Crystal  Case  Functional  Remark  N–H bond length [Å]  Shortest N–C bond length [Å]  max. N-C bond distance [Å]  N–Al bond length [Å]  H···O distance of the donated hydrogen bond [Å]  Δz above the uppermost heavy atom of the adsorbate-free surface [Å]
amorphous HfO2 with 6.7 OH per nm²  N atom (in C6H19AlN3; bonded to H, 2 C and Al; donating an H bond to O) of reacted Al(NMe2)3 (turned into C6H19AlN3 (with H from the slab, on Hf and O)), coverage 0.84 per nm²  r2SCAN+rVV10  one small patch, and a learned potential made the glass; other products may be lower  1.05  1.47  1.48  1.96  1.65  0.9